DFT results

[LDA] intermetallic LaPd4Zn [P-6m2, hexagonal]: D(E) averaged from about 0.2 eV below to about 0.2 eV above EF = 0.439 states/eV per atom
[PBEsol] strontium thallium arsenide SrTl2As2 [R-3m, rhombohedral]: D(E) averaged from about 0.2 eV below to about 0.2 eV above EF = 0.075 states/eV per atom
[optB88-vdW] hexagonal NbB2: D(E) averaged from about 0.2 eV below to about 0.2 eV above EF = 0.374 states/eV per atom, mean Fermi velocity ⟨vF⟩ = 7.709 10⁵ m/s
[r2SCAN] barium scandium palladium antimonide BaScPd2Sb2 [P-3m1, trigonal]: D(E) averaged from about 0.2 eV below to about 0.2 eV above EF = 0.380 states/eV per atom
[r2SCAN] hexagonal PtSn, biaxial ε∥ = +2.25%, (11-20) plane: D(E) averaged from about 0.2 eV below to about 0.2 eV above EF = 0.374 states/eV per atom, mean Fermi velocity ⟨vF⟩ = 9.561 10⁵ m/s, E_strain = 12.40 meV atom⁻¹, average in-plane stress (tensile positive) = 4.255 GPa
[vdW-DF-cx] intermetallic Ta3NbRu3Co [Amm2, orthorhombic]: D(E) averaged from about 0.2 eV below to about 0.2 eV above EF = 0.889 states/eV per atom
[TM] chromium vanadium phosphide CrV3P4 [Pm, monoclinic], biaxial ε∥ = +2%, (001) plane: D(E) averaged from about 0.2 eV below to about 0.2 eV above EF = 0.567 states/eV per atom
[LDA] intermetallic Co2CuAl [P4/mmm, tetragonal]: D(E) averaged from about 0.2 eV below to about 0.2 eV above EF = 0.892 states/eV per atom, mean Fermi velocity ⟨vF⟩ = 2.061 10⁵ m/s, electron spin polarization in an energy window around EF = -57.93 %, max. atomic spin moment ms = 0.550 μB